DFT results

We ran DFT-PBEsol on Br2Cl4HfNa2 in C2/m, #12 (remark: doubtful) and found that its directional harmonic mean hole mass ⟨1/m_h*⟩⁻¹ is 1.893 m_0. When Al4CoLa2Ru3 in P-4m2, #115 (lattice parameters set to La2Ru3CoGa4 values) is calculated with PET-OMat-S (machine-learned potential), the VRH shear modulus G is 28.86 GPa, the Young's modulus E in the Hill approximation is 78.91 GPa, the elastic stiffness c11 is 140.0 GPa, the elastic stiffness c12 is 100.7 GPa, the elastic stiffness c13 is 69.71 GPa and the elastic stiffness c33 is 134.3 GPa. When MoO8V2 in Cmm2, #35 (+1.5% [100] uniaxial strain, lateral dimensions fixed) is calculated with DFT (r2SCAN), the CBM effective mass is 0.99 m_0. When NbRu4Ta3 in I4/mmm, #139 is calculated with DFT (LDA) (remark: doubtful: it includes the strain energy of another functional's geometry), the enthalpy of formation is -0.2 eV per atom. When CoRhTiZn in F-43m, #216 is calculated with PBEsol+DMFT, the maximum long-time d-shell magnetic moment in the paramagnetic phase is 0.088 μB, the maximum instantaneous local moment of a d shell is 1.584 μB and the quasiparticle mass enhancement is 1.252. We ran hybrid DFT (HSE06) on InLa4STe2 in I4/mmm, #139 and found that its density of states within about 0.2 eV of the Fermi energy is 0.270 states/eV per atom. We ran DFT (r2SCAN) on SrPd5Ge2 in Immm and found that its enthalpy of formation is -0.6 eV per atom. When PI5 (phosphorus pentaiodide) in P4/nmm, #129 is calculated with HSE06+D3(BJ) (remark: doubtful: it includes the strain energy of another functional's geometry), the enthalpy of formation is -0.2 eV per atom. We ran DFT-PBEsol on Au3BiIn in P3m1, #156 and found that its enthalpy of formation is -0.1 eV per atom. We ran hybrid DFT (HSE06) on GeLiNaO6Te in R3, #146 and found that its CBM effective mass is 0.48 m_0. We ran WC on ZnSnN2 (zinc tin nitride) in Pna21, #33 (lattice parameters set to ZnGeN2 values) and found that its computed minimum direct energy gap is 0.712 eV. We ran MS2 on a two-dimensional (2D) nanosheet of SnS2 (tin disulfide) and found that its electron affinity χ is 5.0 eV. We ran hybrid DFT (HSE06) on MoN2Ta3 in P3m1, #156 (biaxially strained by +3% in the (0001) plane) and found that its average volume per atom is 13 Å³/atom. When WNbV2C3 in R3m is calculated with MACE-MPA-0 (machine-learned potential), the lowest optical phonon frequency at Γ (imaginary shown as negative) is 68.48 cm^-1. We ran r2SCAN+D3(BJ) on GaGePSe in P3m1, #156 and found that its calculated density is 4.532 g cm⁻³, its average nearest-neighbor distance ⟨d_NN⟩ is 2.397 Å, its unit cell dimension a is 3.689 Å, its lattice constant c is 7.842 Å and its ⟨d⟩ from the P site to its 3 NNs is 2.364 Å. When B2Fe3Pu in P6/mmm, #191 is calculated with DFT-PBEsol (remark: doubtful; without LO-TO splitting), the highest optical phonon frequency at Γ is 685 cm^-1.